Computed values

## InGaZnO<sub>4</sub> in the amorphous phase, O atom (bonded to 1 In and 2 Ga; 3.59 Å from the defect) at interstitial H (charge -1; as a hydroxyl; nearest metals Ga at 2.4 Å, Zn at 2.6 Å, In at 2.8 Å, Ga at 3.1 Å and Zn at 3.3 Å)
DFT (r2SCAN) results
remark: not checked against measurements; a learned potential made the glass; metals trap two of the electrons, and in HSE06 such forms are almost never as stable as charge +1; includes a lasting rearrangement of the glass; without the cell's charged background, about 0.2 eV higher per unit of positive charge; with the core hole its sign may differ
initial-state O 1s core-level shift (CLS) from the mean O binding energy in the defect-free film: -0.71 eV
initial-state O 1s core-level binding energy shift relative to the same atom in the defect-free structure: -0.13 eV